crystal  symmetry  case  functional  remark  result
Al<sub>6</sub>P<sub>5</sub>As  #115  neutral antisite P on the As sublattice, 48-atom cell, chemical potentials of the pure elements  PBE  doubtful: it includes the strain energy of another functional's geometry  formation energy E<sub>f</sub> -0.4 eV
L10 PdPt  -  neutral Pt vacancy, supercell size: 32 atoms  PBE  -  average outward movement of the atoms coordinating the defect site -0.043 Å; displacement d<sub>max</sub> of the most displaced host atom 0.067 Å
AsI3  P-31m  sheet, 2 layers  PBE+D3(BJ)  -  cleaving energy 0.2 J m-2
InGa2Al3N6  P1  Pb substituting for Ga (site 2 of 2), 1 in 4  revPBE  doubtful: it includes the strain energy of another functional's geometry  energy of substitution 4.6 eV